{"formula": "reaction Ru(C2H5)Cp(CO)2(g) + 2 CH3CH2OH(g) → Ru(s) + 2 CH3CHO(g) + 7/2 C2H4(g) + 2 CO(g)", "xc": "ωB97M-V with measured sublimation enthalpies", "remark": "this method missed its lab check", "heat of reaction at 298 K (ΔH) [eV]": 2.90}
{"formula": "the reaction MoCp(CO)2(NO)(g) + 3/2 N2H4(g) → Mo(s) + 4 HCN(g) + 3 CO(g) + 7/2 H2(g)", "xc": "ωB97M-V with measured sublimation enthalpies", "remark": "this method missed its lab check", "heat of reaction at 298 K (ΔH) [eV]": 2.52}
{"formula": "the reaction RhCl(PF3)2(g) + 2 N2O(g) → Rh(s) + 2 POF3(g) + 1/2 Cl2(g) + 2 N2(g)", "xc": "ωB97M(2) with measured sublimation enthalpies", "remark": "the same calculation in ωB97M-V missed its lab check", "heat of reaction at 298 K (ΔH) [eV]": -6.90}